crystal  symmetry  case  method  remark  result  experimental value
Cd₇S₆Se  P1  zinc replacing cadmium (Zn_Cd) (site 4 of 7), sublattice concentration 1/14  N12  -  substitution energy -0.3 eV  -
Ca₂AgIn₈  P4/mmm  neutral calcium-site vacancy (V_Ca), 33-atom simulation cell, with respect to the elemental phases  PBEsol  -  formation enthalpy 1.8 eV  -
Ti₄N  Cmmm  carbon replacing nitrogen (C_N), sublattice concentration 1/6  SOGGA  -  DOS near E_F (about ±0.4 eV) 0.954 states/eV per atom  -
Ag₂HgSiSe₃Te(010) slab  Cm  16.7-Å-thick slab  HISS+SOC  -  EA 4.6 eV  -
Ca₂Nb₂O₇  C2/m  bismuth replacing calcium (Bi_Ca), sublattice concentration 1/6  r2SCAN+D3(BJ)  -  calculated widest DOS gap near the Fermi level E_F 2.946 eV; calculated electronic gap between occupied and empty levels 0.208 eV  undoped Ca2Nb2O7 (phase not stated): band gap = 4.3 eV (powder)
Co₃Al₄(112̄0) slab  R3m  4.1-Å-thick slab  WC  doubtful: it includes the strain energy of another functional's geometry  specific surface energy 1.9 J/m^2  -
HfZrSeTe3  Cm  sheet, 1 layer  r²SCAN  -  DOS near E_F (about ±0.2 eV) 0.134 states/eV per atom  -
Ca₃Pd₄Sn₂  C2/m  -  HSE06  doubtful: it includes the strain energy of another functional's geometry  heat of formation -0.9 eV per atom  -
Ti₃Cu₂Al₄  C2/m  -  PBEsol  -  DOS near E_F (about ±0.2 eV) 0.624 states/eV per atom  -
CsNaPb2Br6  R3  neutral Br-on-Pb antisite (site 1 of 2), 40-atom cell  r²SCAN  -  maximum atomic displacement in the host lattice 1.089 Å  -
Mn5Si3-type Y₅Si₃  -  palladium replacing silicon (Pd_Si), sublattice concentration 1/12  HSE06  -  DOS near E_F (about ±0.4 eV) 0.495 states/eV per atom  -
AlTe  Fm3̄m  -  PET-OMat-S (machine-learned potential)  -  arithmetic mean of the Voigt and Reuss shear moduli 28.63 GPa; isotropic Young's modulus in the Voigt–Reuss–Hill (VRH) scheme 72.69 GPa; C11 93.73 GPa; C12 31.90 GPa; C44 27.21 GPa; Poisson's ratio (Voigt–Reuss–Hill average) 0.269  -